| compound | symmetry | method | result |
|---|---|---|---|
| Sc₄PtGa₁₂ | Im-3m, no. 229 | r²SCAN | absorption of a small sphere in water (400 to 700 nm) 13 μm²/μm³; absorption of a small sphere in water (700 to 1350 nm) 3.6 μm²/μm³ |
| Pd₂IrS₂ | Ibam, no. 72 | r²SCAN | resistivity times mean free path along worst axis 26.4 ×10⁻¹⁶ Ω m² |
| La2RhIrGa4 | Amm2 | r²SCAN | mean Bader charge (La) 1.45 e; mean Bader charge (Rh) -1.22 e; mean Bader charge (Ir) -1.57 e; mean Bader charge (Ga) -0.03 e |
| Ti3PtN | Pm-3m | r²SCAN | plasma frequency 3.64 eV; rms Fermi velocity 3.99 ×10⁵ m/s; resistivity times mean free path 16.2 ×10⁻¹⁶ Ω m² |
| Hf₃Fe₄P₄ | Immm, no. 71 | r²SCAN | states at the Fermi level 0.58 per eV per atom |
| Sm₂Al₃Ge₄ | Cmce, no. 64 | r²SCAN | mean Bader basin volume (Sm) 18.9 Å³; mean Bader basin volume (Al) 9.8 Å³; mean Bader basin volume (Ge) 27.5 Å³ |
| Hf₂MoFe₃ | R-3m, no. 166 | r²SCAN | resistivity times mean free path along worst axis 22.0 ×10⁻¹⁶ Ω m² |
| K(NH₃)₂NH₂ | C222₁, no. 20 | r2SCAN+rVV10 | bulk over shear modulus 1.74; longitudinal sound speed 4.68 km/s; transverse sound speed 2.67 km/s; mean sound speed 2.97 km/s; Debye temperature 427 K; minimum lattice thermal conductivity 1.3 W/(m K) |
| Ba₄GaSb₄ | P4₂/nmc, no. 137 | r2SCAN+rVV10 | volume 39.3 Å³ per atom |
| Fr₂VAs₂ | Ibam, no. 72 | r2SCAN+rVV10 | magnetic moment 0.00 μB per atom |
| ScCrPd14 | P4/mmm | r²SCAN | largest spin moment within a sphere 3.32 μB |
| Ru2Si | Fd-3m | HSE06 | theoretical band gap 0.00 eV |
| Bi₃InTe₆ | Cmc2₁, no. 36 | r2SCAN+rVV10 shifted to the HSE06 gap | theoretical onset above band gap 0.23 eV; onset of direct absorption at 10 per μm 1.31 eV; direct absorption at 589 nm 66 per μm; efficiency of an ideal solar cell 0.5 μm thick by direct absorption 20.1 % |
| BaCuSn | C2/m, no. 12 | r²SCAN | elastic constant (C44) 17.8 GPa; elastic constant (C55) 8.2 GPa; elastic constant (C66) 17.6 GPa; elastic constant (C15) 2.9 GPa; elastic constant (C25) 2.0 GPa; elastic constant (C35) -1.5 GPa |
| V₂IrN | R3m, no. 160 | r²SCAN | mean Bader charge (V) 1.34 e; mean Bader charge (Ir) -0.97 e; mean Bader charge (N) -1.70 e |
| Cs₃Cr₂O₈H | C2/m, no. 12 | r2SCAN shifted to the HSE06 gap | refractive index at 589 nm (at 35° from c) 1.83; refractive index at 589 nm (along b) 1.91; refractive index at 589 nm (at 13° from a) 1.95 |